Simulation summary

formula; symmetry; case; theory; remark; result
clean ruthenium (0001) surface; -; "reaction MoCl5 → MoCl5* (between the inhibitors) at a full inhibitor layer of ethanol (bound by EtOH → C2H5O* + ½ H2; 5.7 per nm²), cell footprint 1.57 nm², gas pressure set to 10 Pa"; transition-state theory on optB88-vdW//r2SCAN+rVV10; "not checked against measurements; from a constrained structure, not a true saddle; the adsorbed precursor is ionized, so this holds only at about one per cell; the inhibitors move aside, over an unknown barrier; the top may be a constrained point on the way into the layer; with estimated vibrations"; "Arrhenius activation energy referenced to the adsorbed state at 400 °C 0.41 eV; log10(k/s⁻¹) from the adsorbed state at 400 °C 9.1"
β-MoSi2; -; C_i, growth conditions chosen to minimise the dopant's formation energy, C chemical potential -0.1 eV referenced to the element; r2SCAN with HSE06 band edges; "an unsure finite-size correction; a lower state may be missing; not checked against measurements"; "ΔEf(q = 0) with the Fermi energy at the VBM 5.08 eV; ΔEf(q = -2) with the Fermi energy at the VBM 5.53 eV; formation energy with the Fermi level at midgap 4.99 eV"
slab of Pca2_1 ZrO2(111) in contact on both sides with the (111) surface of short-circuited nickel electrodes; -; single-domain film of 6 cation layers, sharp interfaces, fcc Ni electrodes strained to the film lattice, P relative to cubic fluorite; PBEsol on r2SCAN+rVV10 geometries; not checked against measurements; out-of-plane electric field in the film (negative when opposite to the polarization) 0.3 MV/cm
gas-phase formation of InHF2 and BH2F from InF3 and BH3 via ligand exchange; -; -; ωB97X-D3(BJ); -; "In–F bond distance (reacting bond, first reactant) 1.92 Å; Mayer bond index for the In-F bond that reacts in the first reactant 0.91; q_Hirshfeld(In) in the first reactant 0.99 e; R_B–H (reacting bond in reactant 2) 1.20 Å; Mayer bond index for the B-H bond that reacts in the second reactant 0.98; q(B) (Hirshfeld, second reactant) 0.18 e"
amorphous TiO2 with 4.1 OH per nm²; -; methoxo(methyl)bis(methylcyclopentadienyl)hafnium adsorbed, 1.46 nm² cell; r2SCAN+rVV10; one patch of a glass that a learned potential made; "shortest oxygen–titanium distance, from the molecule to the surface 1.98 Å; shortest hafnium–oxygen distance, from the molecule to the surface 2.24 Å; percentage elongation of the most stretched Hf-O bond of the adsorbate 17 %; adsorbate net charge from Bader analysis 0.15 e"
gaseous ZrMe(OMe)⁺; -; cation of: methoxo(methyl)zirconium; ωB97M-V//ωB97X-D3(BJ); -; GS spin multiplicity 2
theta-Al2O3; C2/m, monoclinic; F_O-H_i complex, charge 0, at a 3-fold site of O, C1 symmetry, local vibrational mode: the highest of 3, mainly a stretch of Al-H; RPBE at r2SCAN's lattice; rough, as the stretch pulls hard on its neighbours; vibrational frequency in the harmonic approximation 1979 cm-1
InGaZnO4 (amorphous); -; "Ga atom (neighbours O at 1.81, 1.84, 1.86 and 1.91 Å; nearest metal Zn at 3.10 Å; 2.97 Å from the defect) at interstitial H (charge 0; as H on metal; nearest metals Zn at 1.6 Å, In at 2.0 Å, Zn at 2.5 Å, Zn at 2.7 Å and Ga at 3.0 Å)"; LAK on r2SCAN geometries; "a learned potential made the glass; the structure isn't a minimum in HSE06; this form is never the stable one in HSE06"; "integrated s spin density within the atom's PAW sphere -0.002 electrons; p spin population ρp inside the atom's PAW sphere -0.002 electrons; on-site d spin population (PAW sphere) 0.000 electrons"